{"formula": "Ti3N", "sg": "P6322", "xc": "PET-OMat-S (machine-learned potential)", "remark": "without LO-TO splitting", "highest phonon wavenumber at q = 0 (without LO–TO splitting) [cm^-1]": 580}
{"formula": "K2NaTlI4", "sg": "P2/m", "xc": "PET-OMat-S (machine-learned potential)", "remark": "without LO-TO splitting", "highest phonon wavenumber at q = 0 (without LO–TO splitting) [cm^-1]": 121}
{"formula": "Sr2PtCu", "sg": "R3m", "case": "lattice parameters set to Sr2NiCu values", "xc": "DFT (r2SCAN)", "remark": "without LO-TO splitting", "highest phonon wavenumber at q = 0 (without LO–TO splitting) [cm^-1]": 243}
{"formula": "CsSrH2F", "sg": "P4/mmm", "xc": "r2SCAN+D3(BJ)-ATM", "remark": "without LO-TO splitting", "highest phonon wavenumber at q = 0 (without LO–TO splitting) [cm^-1]": 1075}
{"formula": "MgAg2SnTe4", "sg": "I-4", "case": "+1.2% [100] uniaxial strain", "xc": "MACE-MPA-0 (machine-learned potential)", "remark": "without LO-TO splitting", "highest phonon wavenumber at q = 0 (without LO–TO splitting) [cm^-1]": 216}
{"formula": "IrPt2Fe", "sg": "Pmmm", "xc": "DFT (PBEsol)", "remark": "not the ground state; without LO-TO splitting", "highest phonon wavenumber at q = 0 (without LO–TO splitting) [cm^-1]": 217}
{"formula": "SnTiGe2Te2", "sg": "P4mm", "case": "+2.4% [001] uniaxial strain", "xc": "DFT (PBEsol)", "remark": "without LO-TO splitting", "highest phonon wavenumber at q = 0 (without LO–TO splitting) [cm^-1]": 209}
{"formula": "HfTiSe2Te2", "sg": "Pm", "case": "+1.5% biaxial strain in (100), no Poisson relaxation", "xc": "r2SCAN+D3(BJ)", "remark": "without LO-TO splitting", "highest phonon wavenumber at q = 0 (without LO–TO splitting) [cm^-1]": 262}
{"formula": "LaPdGa2Si", "sg": "I4mm", "xc": "DFT (PBEsol)", "remark": "without LO-TO splitting", "highest phonon wavenumber at q = 0 (without LO–TO splitting) [cm^-1]": 339}
{"formula": "AsPO2F6", "sg": "P-1", "case": "at 8 gigapascals", "xc": "r2SCAN+D3(BJ)", "remark": "without LO-TO splitting", "highest phonon wavenumber at q = 0 (without LO–TO splitting) [cm^-1]": 1217}
{"formula": "Rb2NaLiS2", "sg": "P-4m2", "xc": "SevenNet-l3i5 (machine-learned potential)", "remark": "without LO-TO splitting", "highest phonon wavenumber at q = 0 (without LO–TO splitting) [cm^-1]": 282}
{"formula": "TiAs2S6", "sg": "R3", "case": "(0001) biaxial strain, ε = +1.5%", "xc": "r2SCAN+D3(BJ)", "remark": "without LO-TO splitting", "highest phonon wavenumber at q = 0 (without LO–TO splitting) [cm^-1]": 403}